DFT results

crystal  space group  case  functional  remark  highest optical phonon frequency at Γ [cm^-1]
Zr2Si4CGe5  P3m1  -  PET-OMat-S (machine-learned potential)  without LO-TO splitting  681
Y2Sc5GaN8  P4/mmm  -2% isotropic strain within the (001) plane  DFT-PBEsol  without LO-TO splitting  601
Ti3Nb2Cr3N8  Pm  -  SevenNet-0 (machine-learned potential)  without LO-TO splitting  629
W2S3Se  P-3m1  -  GFN1-xTB (tight binding)  without LO-TO splitting  447
CsCl-type ScAl  -  -2.4% isotropic strain within the (001) plane  PET-OMAD-S (machine-learned potential)  without LO-TO splitting  295
CsCl-type ScRu  -  -  DFT-PBE  without LO-TO splitting  209
MgCu3O4  Pm  -  SevenNet-l3i5 (machine-learned potential)  without LO-TO splitting  523
Hg2ClI  I4mm  uniaxial [110] strain of +2%  DFT (LDA)  without LO-TO splitting  245